Simulation summary

PBEsol run on ScAuOSe (P21), neutral Se-on-Au antisite (6-fold site), 32-atom cell (remark: doubtful: the cell, or its vacuum, may be too small for this result) finished: mean outward shift of the defect site's first shell of neighbours = 0.163 Å, largest shift of a host atom = 0.267 Å
LDA+SOC run on Sr2Pd2Ga(100) surface (Immm), d_slab = 8.6 Å finished: work function = 3.00 eV
r²SCAN+D3(BJ) run on LaTi3O7 (P21/m) (remark: doubtful: the average over energy may be far from the value at the Fermi level itself, and can even change the other way) finished: density of states within about 0.4 eV of the Fermi level = 0.256 states/eV per atom
r2SCAN run on Zr12Ag2ZnGa (Fm-3) finished: density = 7.148 g/cm³, mean distance to the nearest neighbour = 2.837 Å, lattice constant a = 11.03 Å, mean distance from Ga to its 12 nearest neighbours = 3.082 Å, mean distance from Zn to its 12 nearest neighbours = 3.084 Å
PBEsol run on DyFe4Si2(100) surface (P42/mnm), d_slab = 10.4 Å finished: work function = 4.56 eV
r2SCAN run on Ba2RhAgN (P4/mmm) finished: lattice constant a = 5.776 Å, lattice constant c = 3.796 Å, density = 6.548 g/cm³, mean distance to the nearest neighbour = 2.606 Å, mean distance from Ag to its 8 nearest neighbours = 3.456 Å
r2SCAN run on AlB2-type BaGa2 (remark: doubtful: the k-mesh, or the interpolation on it, may be too coarse) finished: lattice constant a = 4.399 Å, lattice constant c = 5.165 Å, mean distance from Ga to its 3 nearest neighbours = 2.540 Å [experiment: a = 4.432, c = 5.064 Å (AlB2 type)]
r2SCAN run on PtNi3GeSi3 (R3) finished: density of states within about 0.4 eV of the Fermi level = 0.369 states/eV per atom
PBEsol run on Pb5S3SeTe (Imm2) finished: formation energy = -0.49 eV/atom
PBEsol run on TiAl3Cu (Cm) finished: density of states within about 0.4 eV of the Fermi level = 0.640 states/eV per atom
OFR2 run on Rb2TeBr6 (I4/m), S substituting for Br (1-fold site), 1 in 24 finished: net spin moment of the cell = 1 μB, largest spin moment on one atom = 0.200 μB
HSE06 run on Ga5PAs3Sb (Imm2) finished: electron effective mass = 0.07 m_e
r²SCAN+SOC run on ZrMoSeTe3 (P3m1), Vac_{Zr}⁰, calculated in a cell of 24 atoms finished: density of states within about 0.4 eV of the Fermi level = 0.152 states/eV per atom
HSEsol run on Ca5Ag4Zn(101) surface (P4/mmm), d_slab = 3.6 Å finished: density of states within about 0.2 eV of the Fermi level = 0.513 states/eV per atom
PBEsol run on CoNi2CuAl4 (R-3m), Pd_{Ni}, 1/8 substitution finished: density of states within about 0.4 eV of the Fermi level = 0.382 states/eV per atom
SevenNet-l3i5 (machine-learned potential) run on Sc6Ga2O (Fm-3m), Ga_{Sc}⁰, relative to the pure elements, supercell of 36 atoms finished: formation energy = -0.24 eV